First-principles data

With RPA+ on HSE06's orbitals, we obtain for Ga migration by the vacancy mechanism in In2O3 (bixbyite, on In's site, paired with a vacancy of In, charge -3) (remark: this method missed its lab check) a migration energy Em for 3D transport of 1.91 eV.
Calculations on As migration by the interstitial mechanism in ZnSe (zinc-blende, charge -1) with HSE06 (remark: In r2SCAN, at the highest saddle, a mostly filled level lies 0.18 eV above the host's conduction edge, so with that method's gap the defect may not hold this charge there; this method missed its lab check) yield a migration energy Em for 3D transport of 0.81 eV.